DFT results

crystal, system, method, remark, total energy relative to the wurtzite structure [meV per formula unit]
layered hexagonal (held flat) AlN with Mg on 4.17% of the cation sites and O on 4.17% of the anion sites, "stress-free, one quasi-random Al46Mg2N46O2 cell", r2SCAN+rVV10, not checked against measurements, 193.8
planar-constrained hexagonal h-AlN with 16.7% of the cations replaced by Zn and 8.33% by V, "stress-free, one quasi-random Al36Zn8V4N48 cell", HSE06 on r2SCAN+rVV10 geometries, "not checked against measurements; a structure has almost no gap, so the k-mesh may be too coarse", 234.3
"rock salt-type GaN:Zn,Si (16.7% Zn, 16.7% Si, relative to all cations)", "stress-free, one quasi-random Ga32Zn8Si8N48 cell", LDA, the same calculation in r2SCAN+rVV10 missed its lab check, 784.3
"(Be, O)-codoped zb-Al0.67Sc0.33N (Be on 4.17% of cation sites, O on 4.17% of anion sites)", "stress-free, one quasi-random Al30Sc16Be2N46O2 cell", LDA, not checked against measurements, 106.1
zinc blende AlN with Mg on 16.7% of the cation sites and Ta on 8.33% of the cation sites, "stress-free, one quasi-random Al36Mg8Ta4N48 cell", PBEsol, not checked against measurements, 112.0
layered hexagonal (held flat) GaN with Zn on 8.33% of the cation sites and Ti on 8.33% of the cation sites, "stress-free, one quasi-random Ga40Zn4Ti4N48 cell", HSE06 on r2SCAN+rVV10 geometries, not checked against measurements, 377.1
sphalerite-structure AlN:Ga (8.33 at.% of cations), "stress-free, one quasi-random Al44Ga4N48 cell", PBEsol, not checked against measurements, 39.6
sphalerite-structure AlN:In (16.7 at.% of cations), "stress-free, one quasi-random Al40In8N48 cell", HSE06 on r2SCAN+rVV10 geometries, not checked against measurements, -9.2
sphalerite-structure Al0.75Sc0.25N:Gd (16.7 at.% of cations), "stress-free, one quasi-random Al28Sc12Gd8N48 cell", LDA, not checked against measurements, 112.2
sphalerite-structure Al0.83Sc0.17N:Y (16.7 at.% of cations), "stress-free, one quasi-random Al32Sc8Y8N48 cell", LDA, not checked against measurements, 105.1
rock salt AlN with Er on 41.7% of the cation sites, "stress-free, one quasi-random Al28Er20N48 cell", HSE06 on r2SCAN+rVV10 geometries, the same calculation in r2SCAN+rVV10 missed its lab check, 241.6
Yb-substituted GaN in the rocksalt structure (Yb cation-site fraction 4.17%), "stress-free, one quasi-random Ga46Yb2N48 cell", HSE06 on r2SCAN+rVV10 geometries, the same calculation in r2SCAN+rVV10 missed its lab check, 883.7